When a primary N recoil in Si3N4 (one simulation in a 182-atom β-Si3N4 cell at 0 K, 20.6 eV transferred to an atom outside the threefold axes with 3 bonds to Si, momentum directed along [-0.17 0.03 0.14 1], 56° from the direction of a bonded neighbour, Si atom at forward distance 1.0 Å and lateral offset 1.4 Å) is calculated with RPBE on r2SCAN geometries (remark: not checked against measurements), the energy stored in the relaxed damage is 9.27 eV.

We ran PBEsol on r2SCAN geometries on a primary O recoil in HfO2 (monoclinic baddeleyite structure, axes a < b < c, β = 99°, bonded to 4 Hf, 192-atom cell at 0 K, kicked along [0.99 -1 -0.94], 71° from pointing at a bonded neighbour, on a line that passes 0.1 Å from the O atom 3.6 Å ahead, one trajectory after a recoil of 14.3 eV) (remark: not checked against measurements) and found that its energy stored in the relaxed damage is 4.86 eV.

When a primary Ge recoil in ordered Si0.5Ge0.5 in F-43m (struck atom bonded to 4 Si, 17.2 eV transferred, single event, 144 atoms per cell, 0 K, initial momentum along [0.32 -0.48 1], 26° off the direction to a bonded atom, Si lying 2.2 Å downrange at a lateral offset of 1.1 Å) is calculated with HSE06 on r2SCAN geometries (remark: not checked against measurements), the energy stored in the relaxed damage is 7.22 eV.

When a primary C recoil in SiC in P6_3mc (single 29.7 eV recoil event, 4H structure, one of the nonequivalent lattice sites, 4-fold coordinated by Si, 192-atom simulation cell, T = 0 K, initial velocity along [0.59 -1 0.41 -0.04] at 34° to a nearest-neighbor direction, aimed 0.4 Å wide of the C atom 3.0 Å ahead) is calculated with r2SCAN (remark: not checked against measurements), the energy stored in the relaxed damage is 11.96 eV.

We ran PBEsol on r2SCAN geometries on a primary O recoil in Si2N2O (sinoite structure, c < b < a, PKA bonded to 2 Si, 200-atom supercell, 0 K, recoil along [-0.25 0.08 -1], 75° from the direction to a bonded neighbor, impact parameter 0.5 Å with the Si atom 4.8 Å ahead, single trajectory, PKA energy 10.9 eV) (remark: not checked against measurements) and found that its energy stored in the relaxed damage is 6.48 eV.

We ran PBEsol on r2SCAN geometries on a recoiling Ge atom in Ge in Fd-3m (bonded to 4 Ge, 144-atom cell at 0 K, kicked along [-1 0.19 0], 47° from pointing at a bonded neighbour, on a line that passes 1.5 Å from the Ge atom 4.5 Å ahead, one trajectory after a recoil of 20.6 eV) (remark: not checked against measurements) and found that its energy stored in the relaxed damage is 4.57 eV.

We ran HSE06 on r2SCAN geometries on a recoiling O atom in MgO in Fm-3m (bonded to 6 Mg, 184-atom cell at 0 K, kicked along [-0.24 -0.73 1], 37° from pointing at a bonded neighbour, on a line that passes 0.7 Å from the O atom 2.9 Å ahead, one trajectory after a recoil of 24.8 eV) (remark: not checked against measurements) and found that its energy stored in the relaxed damage is 9.60 eV.

We ran RPBE on r2SCAN geometries on a primary O recoil in Al2O3 (corundum phase, site bonded to 4 aluminum atoms, 190-atom box at 0 K, one simulation with 42.8 eV transferred to the atom, knocked about 3° off one of its bonds toward that neighbor, 3° from head-on with a bonded neighbor, 120° from the c direction, initial line of flight missing the aluminum atom 1.9 Å ahead by 0.1 Å) (remark: not checked against measurements) and found that its energy stored in the relaxed damage is 6.06 eV.

We ran PBEsol on r2SCAN geometries on a primary N recoil in AlN in P6_3mc (wurtzite phase, primary knock-on atom with 4 Al nearest neighbors, 192-atom simulation cell, T = 0 K, initial velocity along [0.45 -1 0.55 0.56], 32° from the vector to a nearest neighbor, aimed 1.0 Å wide of the Al atom 1.6 Å ahead, one 22.6 eV recoil event) (remark: not checked against measurements) and found that its energy stored in the relaxed damage is 8.74 eV.

We ran RPBE on r2SCAN geometries on a primary As recoil in GaAs in F-43m (PKA bonded to 4 Ga, 144-atom supercell, T = 0 K, recoil about 3° off [100] and 52° from the direction to a bonded neighbor, impact parameter 1.9 Å with the Ga atom 4.3 Å ahead, single trajectory at a PKA energy of 13.1 eV) (remark: not checked against measurements) and found that its energy stored in the relaxed damage is 7.00 eV.

When a primary O recoil in SiO2 (α-quartz structure, PKA coordinated by 2 Si, 180-atom supercell, T = 0 K, recoil direction ~3° from [000-1] and 45° from the direction to a bonded neighbor, impact parameter 1.2 Å to the Si atom 1.1 Å ahead) is calculated with r2SCAN molecular dynamics (remark: not checked against measurements), the energy stored in the relaxed damage (after a recoil of 20.6 eV) is 9.14 eV.